Calculated properties

* Al₃As₂Sb in P6₃mc, (101̄0)-oriented surface, 3.6 Å film: HLE16 electron affinity (EA) 4.14 eV
* Te₄Ti₅ in I4/m, (101)-oriented surface, 10.3 Å film: hybrid DFT (HSE06) work function Φ 3.58 eV